First-principles data

Task: estimate the HSE06-D3(BJ)//r²SCAN+rVV10 result for tricarbonyl(cycloheptatriene)molybdenum adsorbed on a full inhibitor layer of trimethoxy(propyl)silane (bound by Si(nPr)(OMe)3 + H* → SiC5H13O2* + CH4O; 2.8 per nm²), less one molecule per cell, on amorphous SiO2 with 4.1 OH per nm² (1.45 nm² cell) (remark: not checked against measurements; one patch of a glass that a learned potential made; the slab has a lower form).
Answer: ΔE_ads for the molecularly adsorbed state (negative = stable) -1.00 eV

Q: What does ωB97M-V//r²SCAN+rVV10 give for tricarbonyl(trimethylenemethane)ruthenium adsorbed on a full inhibitor layer of methanesulfonic acid (bound by MeSO3H + NH2* → CH3SO3* + NH3; 3.4 per nm²), less one molecule per cell, on a-Si3N4 with an areal density of 4.3 per nm² for NH2 and 4.3 per nm² for NH (slab cell with a surface area of 1.16 nm²) (remark: not checked against measurements; one patch of a glass that a learned potential made; the slab has a lower form)?
A: The ΔE_ads for the molecularly adsorbed state (negative = stable) is -0.71 eV.

Task: estimate the rev-vdW-DF2//r²SCAN+rVV10 result for dicarbonyl(cyclopentadienyl)(ethyl)ruthenium adsorbed on a full inhibitor layer of aniline (bound by aniline → C6H6N* + ½ H2; 1.9 per nm²) on clean Ru(0001) (slab cell with a surface area of 1.57 nm²) (remark: not checked against measurements).
Answer: ΔE_ads for the molecularly adsorbed state (negative = stable) -1.49 eV

Q: What does r²SCAN+rVV10 give for (cyclopentadienyl)tris(dimethylamido)hafnium adsorbed on a full inhibitor layer of ethanol (bound by EtOH + OH* → C2H5O* + H2O; 5.9 per nm²) on amorphous HfO2 with 6.7 OH per nm² (1.19 nm² cell) (remark: not checked against measurements; one patch of a glass that a learned potential made)?
A: The ΔE_ads for the molecularly adsorbed state (negative = stable) is -0.78 eV.

Q: What does RPBE//r²SCAN+rVV10 give for pyrrole adsorbed on bare TiN(100) (1.16 nm² cell) (remark: not checked against measurements)?
A: The ΔE_ads for the molecularly adsorbed state (negative = stable) is 0.25 eV.

Q: What does rev-vdW-DF2//r²SCAN+rVV10 give for tetrakis(dimethylamido)hafnium adsorbed on a full inhibitor layer of acetic acid (bound by AcOH → C2H3O2* + ½ H2; 7.4 per nm²) on clean W(110) (slab cell with a surface area of 1.48 nm²) (remark: not checked against measurements)?
A: The ΔE_ads for the molecularly adsorbed state (negative = stable) is -0.51 eV.

Task: estimate the ωB97M-V//r²SCAN+rVV10 result for methanethiol adsorbed on a-Al2O3 slab with 7.2 surface OH per nm² (slab cell with a surface area of 1.11 nm²) (remark: not checked against measurements; one patch of a glass that a learned potential made; the slab has a lower form).
Answer: ΔE_ads for the molecularly adsorbed state (negative = stable) -0.79 eV

Task: estimate the rev-vdW-DF2//r²SCAN+rVV10 result for butanethiol adsorbed on bare C54 TiSi2(001) surface (slab cell with a surface area of 1.57 nm²) (remark: not checked against measurements; the slab has a lower form).
Answer: ΔE_ads for the molecularly adsorbed state (negative = stable) -1.38 eV